Calculated properties

| Crystal | Symmetry | Case | Method | Result |
|---|---|---|---|---|
| Sr3Ag2Zn | P2/m | - | r²SCAN | V/N 29.5 Å3/atom |
| MnHgCl2 | C2/m | +2.4% biaxial strain in the (010) plane | SOGGA11-X | calculated bandgap energy 3.60 eV |